formula & space group & case & functional & remark & result \\
\hline
NiAl & - & (110) film, about 12 Å thick, with Fe for the outermost Al & revPBE & - & DOS within ~0.2 eV of EF 0.630 states/eV per atom; near-EF spin polarization -38.43 %; maximum site-projected spin moment 3.024 μ_B \\
HfNb3S8 & P-3m1 & two-dimensional structure, 2-layer stack & PBE+D3(BJ) & - & DOS within ~0.2 eV of EF 0.449 states/eV per atom \\
(001)-oriented C54 titanium disilicide surface & Fddd & 6.4 Å thick film & DFT-LDA & - & DOS within ~0.2 eV of EF 0.894 states/eV per atom \\
TiS & - & (10-10) film, about 8 Å thick & WC & - & DOS within ~0.2 eV of EF 1.206 states/eV per atom \\
ZrWC & P3m1 & (11-20) surface, 7.8 Å film & DFT (PBEsol) & - & DOS within ~0.2 eV of EF 0.704 states/eV per atom \\
(001)-oriented elemental cadmium surface & Fm-3m & 9.0 Å thick film & revPBE+D3(BJ) & doubtful & DOS within ~0.2 eV of EF 0.377 states/eV per atom \\
Au3Bi & Pmmn & (001) surface, 12.3 Å film & revPBE & doubtful & DOS within ~0.2 eV of EF 0.369 states/eV per atom \\
(100)-oriented CaMnBi2 surface & P4/nmm & 4.6 Å thick film & DFT (PBE) & not the ground state & DOS within ~0.2 eV of EF 0.490 states/eV per atom; near-EF spin polarization -32.09 %; maximum site-projected spin moment 3.663 μ_B \\